bare Ge(100), with buckled dimers (p(2×2)), O atom (bonded to C; O-C 1.16 Å) of intact adsorbed dicobalt hexacarbonyl tert-butylacetylene, coverage 0.78 per nm²; r²SCAN ΔSCF on r²SCAN+rVV10 geometries (remark: its lab check passed, but had no case like this; partly dissociated, with a bond stretched by over 18%); core-level O 1s binding energy (from the vacuum level of the adsorbate-free surface, calibrated to one measured line): 537.06 eV
gas-phase proton-transfer reaction Hf(CH3O)4 + N2H4 → Hf(NH2NH)(CH3O)3 + CH3OH; ωB97X-D3(BJ); reaction entropy at 298 K and 1 bar: 11.3 J/(mol K); zero-point contribution to the reaction enthalpy: -1.7 kJ/mol
2H-AlN, complex formed by a B substitutional on Al and a B substitutional on Al (B_Al–B_Al), charge -1, spin 1/2, about C1 symmetry, nucleus: Al with 4 N at 1.88 to 1.93 Å, 2.47 Å from the atom with the most spin; DD-PBE0 on HSE06 geometries (remark: this charge is never the stable one); quadrupole coupling eQVzz/h of ²⁷Al: -2.09 MHz; net spin on the atom (in its Voronoi cell): 0.069 electrons
B4 OZn, Re substitutional on Zn (Re_Zn), charge +3, spin 1, about C3v symmetry, nucleus: Zn with 4 O at 1.95 to 2.09 Å, 3.46 Å from the atom with the most spin, mean of 3 alike; DD-PBE0 on HSE06 geometries; quadrupole coupling eQVzz/h of ⁶⁷Zn: 16.9 MHz; net spin on the atom (in its Voronoi cell): 0.007 electrons
a-In–Ga–Zn–O with cation ratio In:Ga:Zn = 2:3:1, O vacancy holding one H (charge 0; as H on metal; the missing O was bonded to 1 In and 2 Ga; nearest metals Ga at 1.8 Å, Ga at 2.0 Å, In at 2.5 Å, In at 2.6 Å and Ga at 3.5 Å); HSE06 (remark: not checked against measurements; a learned potential made the glass; it may ionize in a larger cell); energy relative to the mean of the two neighbouring charge states (positive if this form is never stable): 0.91 eV
a-In–Ga–Zn–O with cation ratio In:Ga:Zn = 3:2:1, O atom (bonded to 3 In and 1 Ga; 3.70 Å from the defect) at interstitial H (charge +1; as a hydroxyl; nearest metals Ga at 2.5 Å, In at 2.6 Å, Ga at 2.6 Å, In at 2.7 Å and In at 2.8 Å); HSE06 on r²SCAN geometries (remark: such values missed their lab check; a learned potential made the glass); quadrupole coupling C_Q of ¹⁷O: 1.68 MHz
Pca2₁ Hf0.5Zr0.5O2 with Al on 3.12% and P on 3.12% of the cation sites, mechanically free, single Hf15Zr15AlPO64 SQS, monodomain, long axis as 1, polarization as 3, sign of P taken from the fluorite reference; HSE06 (remark: not checked against measurements; uncertain, as one strain is very soft); piezoelectric constant d33: -2.1 pm/V; piezoelectric constant d31: -8.9 pm/V; piezoelectric constant d32: -2.4 pm/V; piezoelectric constant d15: -10.2 pm/V; piezoelectric constant d24: 4.4 pm/V
Mo3Si (Pm-3n, #223), La substitutional on Mo (La_Mo); PBEsol on r²SCAN geometries (remark: not checked against measurements); solution energy (against bulk La and bulk Mo): 3.60 eV
ring-opening reaction of cyclo[C(CH3)(O)CHCCCH]* to adsorbed CH3C(O)CHCCCH over Rh(100); r²SCAN+rVV10//rev-vdW-DF2 (remark: not checked against measurements); reaction energy (each species adsorbed separately): -0.78 eV
pre-reactive complex for the protonolysis reaction Ga(C2H5)(OH)2 + H2O → Ga(OH)3 + C2H6 in the gas phase, singlet state; ωB97M-V//ωB97X-D3(BJ) (remark: not checked against measurements); enthalpy at 298 K relative to the separated reactants: -58.4 kJ/mol
TaBr* dissociation to Ta* + Br* on Si-terminated TaSi2(10-12) at a preadsorbed Cl density of 3.9 nm⁻², slab cell with a surface area of 1.53 nm²; rev-vdW-DF2 (remark: this method missed its lab check on clean surfaces' barriers; only an estimate, as no saddle converged); energy of the transition state less that on the clean surface, both relative to the gas: 0.59 eV
diamond cubic Si, complex formed by a substitutional Te impurity and a substitutional Au impurity (Te_Si–Au_Si), charge +1, spin 1, about C3v symmetry, nucleus: Si with 4 Si at 2.34 to 2.36 Å, 5.79 Å from the atom with the most spin, mean of 3 alike; HSE06 (remark: the ground state is unsure); net spin on the atom (in its Voronoi cell): 0.020 electrons; net s spin on the atom (in its PAW sphere): 0.001 electrons; net p spin on the atom (in its PAW sphere): 0.009 electrons; net d spin on the atom (in its PAW sphere): 0.001 electrons
oxygen interstitial near the heterointerface of an amorphous Al2O3 film on amorphous SiO2, 0.3 Å into the amorphous SiO2 from interface 2, bonded to 1 Al + 1 O + 1 Si at charge 0, bonded to 3 Al at charge -2, Fermi level at the VBM of amorphous Al2O3, against O2 molecules; r2SCAN (remark: one site in one model; not checked against measurements); formation energy (charge 0): 1.21 eV
single Sb adatom at an A step (with a square microfacet) of Os(0001); PBEsol (remark: not checked against measurements); adsorption energy at the step's foot, from the free atom (negative if bound): -6.029 eV
rutile O2Sn, Hg substitutional on Sn (Hg_Sn), M_tot = 1 μ_B at q = -1, M_tot = 0 μ_B at q = -2; HSE06 (remark: such energies were too low in their lab check); vertical photoionization energy (electron release from charge -2): 1.45 eV; vertical emission energy if radiative (hole capture at charge -2): 1.41 eV
reaction Ir(CH2CHCHCH2)(Cp)* → Ir(cyclo[CCHCHCHCH])(CH2CHCHCH2)* + H* on Ir(111) precovered with 1.9 (Cp) per nm², slab cell with a surface area of 1.61 nm²; r²SCAN+rVV10//rev-vdW-DF2 (remark: the same calculation in rev-vdW-DF2 missed its lab check on clean surfaces' barriers; the layer has a lower arrangement that the search missed; it binds differently on the clean surface); energy of the transition state less that on the clean surface, both relative to the gas: 0.09 eV
TS1 for Si–O cleavage by H3PO4 in the SiO2 cluster model Si(OSiH3)F2-OSiH3 in aqueous solution, 1 further explicit water, etchant at 1 mol/L, associative path; at this point: Si-O forms; B3LYP-D4/C-PCM; Si-O distance (bond to the leaving group): 1.625 Å; magnitude of the imaginary frequency: 125 cm-1; Si-O distance (forming bond): 2.240 Å; angle between the forming bond and the bond to the leaving group: 83 degrees
the reaction Si2Cl6* → 2 SiCl3* on Co/Si-terminated CoSi(100) precovered with 3.4 CO per nm², 1.17 nm² cell; optB88-vdW//rev-vdW-DF2 (remark: the same calculation in rev-vdW-DF2 missed its lab check on clean surfaces' barriers; only an estimate, as no saddle converged); activation barrier from the adsorbed reactant: 0.92 eV; energy of the transition state less that on the clean surface, both relative to the gas: 1.17 eV
amorphous indium zinc oxide with an atomic In:Zn ratio of 1:5, O atom (bonded to 4 Zn; 3.44 Å from the defect) at an O vacancy (charge +2; the missing O was bonded to 1 In and 3 Zn; nearest metals Zn at 2.0 Å, Zn at 2.2 Å, Zn at 2.5 Å, In at 2.6 Å and In at 3.3 Å); LAK on r²SCAN geometries (remark: such values missed their lab check; a learned potential made the glass); quadrupole coupling C_Q of ¹⁷O: -1.40 MHz
a-In–Ga–Zn–O with cation ratio In:Ga:Zn = 3:1:2, O atom (bonded to 2 Ga and 1 Zn; 2.68 Å from the defect) at an O vacancy with one H 2.8 Å away (charge -1; as H on metal; the missing O was bonded to 1 In, 1 Ga and 2 Zn; the metals nearest to the vacant site are Ga at 1.5 Å, In at 1.8 Å, Zn at 2.7 Å, Zn at 2.9 Å and Zn at 3.0 Å); LAK on r²SCAN geometries (remark: such values missed their lab check; a learned potential made the glass; it may ionize in a larger cell; metals trap two of the electrons, and in HSE06 such forms are almost never as stable as charge +1); quadrupole coupling C_Q of ¹⁷O: 3.14 MHz
amorphous gallium zinc oxide with an atomic Ga:Zn ratio of 1:2, 12 non-hydroxyl O atoms (those within 4 Å of the defect) at interstitial H (charge -1; as a hydroxyl; nearest metals Zn at 2.4 Å, Zn at 2.5 Å, Ga at 2.6 Å, Zn at 2.7 Å and Ga at 3.2 Å); r2SCAN (remark: not checked against measurements; a learned potential made the glass; the structure isn't a minimum in HSE06; metals trap two of the electrons, and in HSE06 such forms are almost never as stable as charge +1; includes a lasting rearrangement of the glass; without the cell's charged background, about 0.2 eV higher per unit of positive charge); mean initial-state O 1s binding-energy shift (relative to the same atoms without the defect): 0.22 eV
beta-Ga2O3 (C2/m, #12), complex formed by a Fe substitutional on Ga and a Be substitutional on Ga (Fe_Ga–Be_Ga), charge -1, spin 5/2, on the Ga site with 4 O at a mean 1.84 Å and the Ga site with 6 O at a mean 2.00 Å, about C1 symmetry, nucleus: O with 2 Ga at 1.83 Å and 1 Fe at 1.97 Å, 1.97 Å from the atom with the most spin; r²SCAN on HSE06 geometries; quadrupole coupling eQVzz/h of ¹⁷O: 5.78 MHz; net spin on the atom (in its Voronoi cell): 0.116 electrons
oxygen vacancy (V_O) in low-density amorphous InGaZnO4 (ρ = 5.53 g/cm³), model 3 (168 atoms/cell); r²SCAN + transition-state theory (remark: a learned potential made the glass; not checked against measurements; corrected for the glass's own relaxation); log10 of the diffusivity's Arrhenius prefactor in cm²/s (charge +2, 100 to 400 °C): -1.7
amorphous indium zinc oxide with an atomic In:Zn ratio of 1:2, O atom (bonded to 1 In and 3 Zn; 2.30 Å from the defect) at interstitial H (charge -1; as H on metal; nearest metals In at 1.8 Å, Zn at 1.9 Å, Zn at 2.1 Å, In at 2.9 Å and In at 2.9 Å); r2SCAN (remark: not checked against measurements; a learned potential made the glass; usually not the lowest form at this charge; without the cell's charged background, about 0.2 eV higher per unit of positive charge; with the core hole its sign may differ); initial-state O 1s binding-energy shift (relative to its element's mean in the defect-free film): -0.16 eV; initial-state O 1s binding-energy shift (relative to the same atom without the defect): -0.13 eV
baddeleyite (O2Zr), S substitutional on O (S_O), charge 0, at a 3-fold site of O, C1 symmetry, atom: the defect's S, with 4 Zr and 7 O as neighbours; r2SCAN; on-site force constant (stiffest axis, with all other atoms held): 27.7 eV/Å²; on-site force constant (middle axis, with all other atoms held): 11.1 eV/Å²; on-site force constant (softest axis, with all other atoms held): 6.69 eV/Å²
Al3InP4 (P-43m, #215), W at an interstitial site (W_i), alloy with an ordered atomic arrangement; r²SCAN with HSE06 band edges (remark: a lower state may be missing; spin-orbit coupling matters here, and is left out; less sure for a partly filled d or f shell; a charge may not be stable; an unsure finite-size correction; the host's gap may be too narrow); transition level above valence band (+3/+2): 0.24 eV; transition level below conduction band (+3/+2): 2.16 eV
OsSi (Pm-3m), free-standing 0.87 nm diameter [111] nanowire, 24 atoms per repeat, as Os12Si12, 300 K, current along the wire; PBEsol + non-self-consistent spin-orbit coupling on rescaled r²SCAN geometries (remark: not checked against measurements); ballistic conductance: 5.91 G₀; ballistic conductance per cross-sectional area: 0.766 ×10¹⁵ S/m²; ratio to the bulk's ballistic conductance per area: 2.23; ratio to the bulk's conductivity (at the same constant relaxation time): 0.746
aqueous-phase Si–Si bond scission by water (aided by NH3) in the SiH(OH)2-SiH3 cluster model of Si, 1 M etchant, 3 more waters treated explicitly, associative channel; DLPNO-CCSD(T)/CBS//B3LYP-D4 plus ωB97M-V/SMD solvation (remark: this method missed its lab check); Gibbs energy barrier at 25 °C (largest rise from the reactants or any minimum reached first): 60.3 kJ/mol; log10 of the Eyring rate per bond in s⁻¹ (25 °C, 1 mol/L of etchant): 2.2
reaction MeCpH* → (MeCp)* + H* on Al-terminated D023-ZrAl3(110), MeCpH: 1-methylcyclopentadiene; rev-vdW-DF2 (remark: this method missed its lab check); activation barrier from the adsorbed reactant: 0.87 eV; energy of the transition state relative to the gas-phase reactant: -0.29 eV
initially clean ZrN(100) with 9.5 nm⁻² of N replaced, each by 2 O, 0.84 nm² slab cell; r²SCAN+rVV10 (remark: a rebuilt layer, which a real surface needn't reach; from a provisional projection; the slab may be too thin); mean O-Zr ICOHP (added O bonded to 2 Zr): -6.39 eV; mean O-Zr bond order ICOBI (added O bonded to 2 Zr): 0.91
a-In–Ga–Zn–O with cation ratio In:Ga:Zn = 1:3:6, Zn atom (bonded to 4 O; to 5 O without the defect; 3.28 Å from the defect) at interstitial H (charge -1; as H on metal; nearest metals Zn at 1.6 Å, Zn at 1.7 Å, Zn at 2.8 Å, Zn at 2.8 Å and Ga at 2.9 Å); LAK on r²SCAN geometries (remark: such values missed their lab check; a learned potential made the glass; usually not the lowest form at this charge; includes a lasting rearrangement of the glass); quadrupole coupling C_Q of ⁶⁷Zn: -20.6 MHz
In2O3 in the amorphous state, In atom (bonded to 5 O and 1 H; to 6 O without the defect; 1.96 Å from the defect) at an O vacancy with one H 3.3 Å away (charge -1; as H on metal; the missing O was bonded to 3 In; the metals nearest to the vacant site are In at 1.4 Å, In at 1.9 Å, In at 2.3 Å, In at 3.1 Å and In at 3.8 Å); LAK on r²SCAN geometries (remark: such values missed their lab check, which had only other elements; a learned potential made the glass; metals trap two of the electrons, and in HSE06 such forms are almost never as stable as charge +1); quadrupole coupling C_Q of ¹¹⁵In: 290 MHz